First-principles data

Crystal; System; Theory; Remark; Result
a free-standing (101) film of 8 cation layers cut from polar orthorhombic (Pca21) ZrO2; polar axis c, with 1 × (O replaced by NH) on each face per 37 Å² cell; r²SCAN+rVV10; "not checked against measurements; it may have no barrier to the lower form; only metastable"; "cation-plane spacing d(1–2), numbered inwards from the face at the positive end of the polarisation 1.381 Å; cation-plane spacing d(2–3), numbered inwards from the face at the positive end of the polarisation 2.041 Å; cation-plane spacing d(3–4), numbered inwards from the face at the positive end of the polarisation 1.756 Å; cation-plane spacing d(4–5), numbered inwards from the face at the positive end of the polarisation 1.857 Å; cation-plane spacing d(5–6), numbered inwards from the face at the positive end of the polarisation 1.860 Å; cation-plane spacing d(6–7), numbered inwards from the face at the positive end of the polarisation 1.942 Å"
a free-standing (001) film of 12 cation layers cut from polar orthorhombic (Pca21) Hf0.5Zr0.5O2; polar axis c, Hf and Zr in alternate planes, with 2 H2O taken up on each face and 1 × (H⁺ taken off on the positive face and H⁺ added on the negative face) per 26 Å² cell; r²SCAN+rVV10; not checked against measurements; "cation-plane spacing d(1–2), numbered inwards from the face at the positive end of the polarisation 2.524 Å; cation-plane spacing d(2–3), numbered inwards from the face at the positive end of the polarisation 2.518 Å; cation-plane spacing d(3–4), numbered inwards from the face at the positive end of the polarisation 2.526 Å; cation-plane spacing d(4–5), numbered inwards from the face at the positive end of the polarisation 2.527 Å; cation-plane spacing d(5–6), numbered inwards from the face at the positive end of the polarisation 2.528 Å; cation-plane spacing d(6–7), numbered inwards from the face at the positive end of the polarisation 2.528 Å"
5-cation-layer unsupported (110) slab of polar Pmn2_1 HfO₂; indexed on a 3.4 × 5.1 × 3.8 Å cell, in-plane lattice relaxed, with areas as cut, bare; r²SCAN+rVV10; "not checked against measurements; the film left that phase as it relaxed, and what it became depends on the search"; "mean interplanar spacing of cation planes 1 and 2 over both film surfaces, indexed from each surface inwards 3.000 Å; mean interplanar spacing of cation planes 2 and 3 over both film surfaces, indexed from each surface inwards 3.080 Å"